At the PET-OMAD-S (machine-learned potential) level, substitutional lithium on the magnesium site in BaMg2Si2 (I4/mmm) (1 in 10) shows a substitution energy E_sub of -0.06 eV.

At the r2SCAN level, substitutional antimony on the tin site (site 1 of 2) in MoReSn2S8 (P1) (1 in 6) (remark: doubtful: it includes the strain energy of another functional's geometry) shows a substitution energy E_sub of 0.60 eV.

At the r2SCAN level, substitutional gold on the palladium site in Ta3Pd (Pm-3n) (1 in 8) shows a substitution energy E_sub of 0.44 eV.

According to HSE06+D3(BJ), substitutional indium on the antimony site in tetradymite-type Sb2SeTe2 (1 in 14) (remark: doubtful: it includes the strain energy of another functional's geometry) has a substitution energy E_sub of -0.66 eV.

According to SCAN+rVV10, substitutional carbon on the arsenic site (site 6 of 6) in GaAl3B2As6 (P3m1) (1 in 18) (remark: doubtful: it includes the strain energy of another functional's geometry) has a substitution energy E_sub of 1.32 eV.

At the r2SCAN+SOC level, substitutional tin on the aluminum site in cubic Laves phase LaAl2 (1 in 32) shows a substitution energy E_sub of -0.15 eV.

According to HSE06, substitutional zinc on the indium site (site 2 of 4) in AuInSn (Cm) (1 in 12) has a substitution energy E_sub of 0.19 eV.

At the PBEsol level, Sn substituting for Mg (next to 3 Ag, 4 Au, 6 Mg and 1 Rh) in Mg4RhAu2Ag (R-3m) (1 in 16) (remark: doubtful) shows a substitution energy E_sub of 0.46 eV.

At the HSE06 level, substitutional arsenic on the tellurium site (site 1 of 2) in ordered CdSe0.6Te0.4 (Cm) (1 in 6) (remark: doubtful: it includes the strain energy of another functional's geometry) shows a substitution energy E_sub of 1.76 eV.

At the r2SCAN level, substitutional gallium on the zinc site in Mg3Cd2ZnS6 (P3m1) (1 in 4) shows a substitution energy E_sub of 1.42 eV.

At the HSE06 level, substitutional iodine on the sulfur site (site 2 of 3) in Pb6S5Se (P-3m1) (1 in 15) (remark: doubtful: it includes the strain energy of another functional's geometry) shows a substitution energy E_sub of 0.83 eV.

According to r2SCAN+rVV10, Cu substituting for Fe in Sr3CaFe4O12 (P4/mmm) (1 in 8) (remark: doubtful: it includes the strain energy of another functional's geometry) has a substitution energy E_sub of 2.95 eV.

At the PBEsol level, substitutional niobium on the cobalt site in cubic Laves phase TaCo2 (1 in 16) shows a substitution energy E_sub of 0.76 eV.

According to SG4, Cu substituting for Au in Ca3Pd8Au (R3m) (1 in 4) (remark: doubtful: it includes the strain energy of another functional's geometry) has a substitution energy E_sub of 0.81 eV.

At the HSE06 level, substitutional zirconium on the hafnium site in BaPbHf2O6 (Amm2) (1 in 6) (remark: doubtful: it includes the strain energy of another functional's geometry) shows a substitution energy E_sub of 0.17 eV.

At the LDA level, substitutional barium on the rubidium site in Rb2LiAlH6 (Fm-3m) (1 in 8) shows a substitution energy E_sub of -0.30 eV.

According to MACE-MPA-0 (machine-learned potential), substitutional germanium on the carbon site (next to 3 Nb and 3 Ta) in VNb2TaC4 (R-3m) (1 in 16) has a substitution energy E_sub of 3.30 eV.

According to r2SCAN, substitutional tellurium on the selenium site in MnFe3Se4 (P-42m) (1 in 16) (remark: doubtful: it includes the strain energy of another functional's geometry) has a substitution energy E_sub of -0.10 eV.

At the r2SCAN+D3(BJ) level, substitutional germanium on the silicon site (8-fold site) in ScRh3Si7 (R-3c) (1 in 28) (remark: doubtful: it includes the strain energy of another functional's geometry) shows a substitution energy E_sub of 0.47 eV.

According to PBEsol, substitutional tin on the indium site in Sc2InC (R-3m) (1 in 7) has a substitution energy E_sub of -0.59 eV.

According to PBEsol, substitutional zirconium on the platinum site in Sn3PtS3Se5 (P3m1) (1 in 4) (remark: doubtful: it includes the strain energy of another functional's geometry) has a substitution energy E_sub of -2.28 eV.

According to r2SCAN, substitutional bromine on the selenium site in CuGa2AsSe2 (I-4m2) (1 in 10) has a substitution energy E_sub of 1.14 eV.

At the OFR2 level, substitutional indium on the aluminum site (site 3 of 4) in Ti3Al7 (P-1) (1 in 21) (remark: doubtful: it includes the strain energy of another functional's geometry) shows a substitution energy E_sub of 0.71 eV.

At the PET-OMAD-S (machine-learned potential) level, substitutional cadmium on the indium site (site 3 of 6) in In6AsSb5 (P1) (1 in 18) shows a substitution energy E_sub of 0.47 eV.